Simulation summary

[r2SCAN ΔSCF on r2SCAN+rVV10 geometries] (101) surface of α-cristobalite SiO2 with a single-silanol density of 4.9 nm⁻², Hf atom (in C13H17Hf; bonded to 11 C, and to O of the surface) of the adsorbed product of the step O-H* + Hf(MeCp)2Me(OMe) → O-Hf(MeCp)2Me* + MeOH, areal coverage of 0.61 per square nanometer (remark: its lab check passed, but had no case like this; its calibration, in a metal, may not carry over; the product may have lower forms; less sure for a transition metal in a compound): Hf 4f7/2 binding energy (referenced to the vacuum level of the adsorbate-free surface, calibrated to one measured line) = 21.33 eV
[HSE06 ΔSCF on r2SCAN+rVV10 geometries] a-HfO2 (6.7 OH/nm²), surface Hf atom (bonded to 6 O, and to F of the adsorbate; 3.2 Å below the adsorbate-free surface's top heavy atom; one of 2 alike) beside intact adsorbed HfF4, areal coverage of 0.84 per square nanometer (remark: its lab check passed, but had no case like this; one small patch, and a learned potential made the glass; its calibration, in a metal, may not carry over; less sure for a transition metal in a compound): Hf 4f7/2 binding energy (referenced to the vacuum level of the adsorbate-free surface, calibrated to one measured line) = 21.00 eV